r2SCAN+rVV10//rev-vdW-DF2 predicts that the elementary step (CH3)2NNH2* → N(CH3)2* + NH2* over Mo(110) at a (Cp) precoverage of 2.3 per nm² (1.75 nm² cell) (remark: the same calculation in rev-vdW-DF2 missed its lab check on clean surfaces' barriers; any barrier to entering the layer is left out) has an energy of the transition state relative to the gas-phase reactant of -0.95 eV.
optB88-vdW//rev-vdW-DF2 predicts that HCOOH* dissociation to HCO* + OH* on Ru(10-15) with 1.8 acac/nm² preadsorbed (1.69 nm² cell, acac: acetylacetonate) (remark: the same calculation in rev-vdW-DF2 missed its lab check on clean surfaces' barriers; any barrier to entering the layer is left out) has an energy of the transition state relative to the gas-phase reactant of -1.05 eV.
RPBE//rev-vdW-DF2 gives the surface reaction N2H4(ads) → 2 NH2(ads) on Ir(211) with CH2CHCH2 preadsorbed at a coverage of 1.8 nm⁻² (1.09 nm² cell) (remark: any barrier to entering the layer is left out) an energy of the transition state relative to the gas-phase reactant of -0.41 eV.
rev-vdW-DF2 predicts that Rh(CH2CHCH2)3* → Rh(CH2CHCH2)2* + CH2CHCH2* on Rh(111) precovered with 5.1 H atoms/nm² (1.57 nm² cell) (remark: this method missed its lab check on clean surfaces' barriers; DFT didn't follow the whole path) has an energy of the transition state relative to the gas-phase reactant of -2.34 eV.